DFT results

At the r2SCAN + spin-orbit coupling level, tetragonal intermetallic MoCr4 (I4/m) shows an orbital moments (spins along c, Mo) of -0.007 μB, an orbital moments (spins along c, Cr) of -0.012 μB, an orbital moments (spins along a, Mo) of -0.005 μB and an orbital moments (spins along a, Cr) of -0.012 μB.
According to r2SCAN + spin-orbit coupling, tetragonal Rb2TcIBr5 (I4mm) has an orbital moments (spins along c, Tc) of 0.024 μB and an orbital moments (spins along a, Tc) of 0.051 μB.
At the r2SCAN + spin-orbit coupling level, CoNi5Rh2 (I4/mmm) shows an orbital moments (spins along c, Rh) of 0.065 μB and an orbital moments (spins along a, Rh) of 0.070 μB.
According to r2SCAN + spin-orbit coupling, tetragonal intermetallic WFe5 (P4/mmm) has an orbital moments (spins along c, W) of 0.040 μB and an orbital moments (spins along a, W) of 0.041 μB.
According to r2SCAN + spin-orbit coupling, tetragonal CuZn2MnSe4 (copper zinc manganese selenide) (I-42m) has an orbital moments (spins along c, Mn) of 0.019 μB, an orbital moments (spins along c, Se) of 0.009 μB, an orbital moments (spins along a, Mn) of 0.019 μB and an orbital moments (spins along a, Se) of 0.009 μB.
At the r2SCAN + spin-orbit coupling level, tetragonal intermetallic MnFePt6 (P4/mmm) shows an orbital moments (spins along c, Mn) of 0.022 μB, an orbital moments (spins along c, Fe) of 0.069 μB, an orbital moments (spins along a, Mn) of 0.027 μB and an orbital moments (spins along a, Fe) of 0.061 μB.
According to r2SCAN + spin-orbit coupling, monoclinic intermetallic V2Pd8Cu (C2/m) has an orbital moments (spins along [−0.21 0 1], V) of 0.026 μB, an orbital moments (spins along [−0.21 0 1], Cu) of 0.001 μB, an orbital moments (spins along [203], V) of 0.019 μB and an orbital moments (spins along [203], Cu) of 0.003 μB.
According to r2SCAN + spin-orbit coupling, YV2Co10 (Immm) has an orbital moments (spins along c, Y) of -0.025 μB, an orbital moments (spins along c, V) of -0.024 μB and an orbital moments (spins along b, Y) of -0.017 μB.
At the r2SCAN + spin-orbit coupling level, tetragonal intermetallic Mn2RhPt9 (P4/mmm) shows an orbital moments (spins along c, Mn) of 0.032 μB, an orbital moments (spins along c, Rh) of 0.000 μB, an orbital moments (spins along a, Mn) of 0.042 μB and an orbital moments (spins along a, Rh) of 0.036 μB.
At the r2SCAN + spin-orbit coupling level, tetragonal intermetallic RuPt6Zn (P4/mmm) shows an orbital moments (spins along c, Ru) of 0.059 μB and an orbital moments (spins along a, Ru) of 0.050 μB.
According to r2SCAN + spin-orbit coupling, tetragonal intermetallic BaCoSn (P4/nmm) has an orbital moments (spins along [0 0.72 1], Ba) of -0.004 μB, an orbital moments (spins along [0 0.72 1], Co) of 0.092 μB and an orbital moments (spins along a, Ba) of -0.001 μB.
At the r2SCAN + spin-orbit coupling level, monoclinic intermetallic CoNi3Zn (P21/m) shows an orbital moments (spins along [1 0 0.44], Co) of 0.083 μB.